First-principles data

At the r2SCAN meta-GGA level, the (001) tetragonal AgThNTe surface in No. 129 shows a surface energy per unit area of 0.65 J/m^2.
According to r2SCAN meta-GGA, the (110) cubic Co7Rh surface in No. 225 has a surface energy per unit area of 2.53 J/m^2.
According to r2SCAN meta-GGA, the (110) orthorhombic ZrPd2Pt surface in No. 63 has a surface energy per unit area of 1.79 J/m^2.
At the r2SCAN meta-GGA level, the (110) tetragonal Ni12Al11Si surface in No. 123 (no spin) shows a surface energy per unit area of 1.70 J/m^2.
At the r2SCAN meta-GGA level, the (01-18) surface of Y3Rh2Sb3 in R-3m shows a surface energy per unit area of 0.84 J/m^2.
At the r²SCAN+rVV10 level, the (110) tetragonal Cu3AsS4 surface in No. 121 shows a surface energy per unit area of 0.54 J/m^2.
According to DFT (PBEsol), the (010) orthorhombic K2CoP surface in No. 38 has a surface energy per unit area of 0.23 J/m^2.
According to r²SCAN+rVV10, the (301) orthorhombic BaMgSb2 surface in No. 62 has a surface energy per unit area of 0.61 J/m^2.
At the r2SCAN meta-GGA level, the (11-28) surface of Th2NiP2 in P63/mmc (no spin) shows a surface energy per unit area of 1.56 J/m^2.
According to r2SCAN meta-GGA, the (11-23) C14 Laves phase TaFe2 surface has a surface energy per unit area of 2.98 J/m^2.
According to r2SCAN meta-GGA, the (130) orthorhombic Cu3Sn surface in No. 63 has a surface energy per unit area of 1.02 J/m^2.
According to r2SCAN meta-GGA, the (100) orthorhombic YRhSb surface in No. 62 has a surface energy per unit area of 1.29 J/m^2.